DFT results

BeZn3O4 [Pmn21], Ga substituting for Zn (site 2 of 2), 1 in 12
functional: PBEsol
substitution energy: 0.2 eV

TiCu2Ag2S4 [I-42m], Hf on the Ti site (Hf_Ti), 1 in 4
functional: HSE06
remark: doubtful: it includes the strain energy of another functional's geometry
substitution energy: 0.0 eV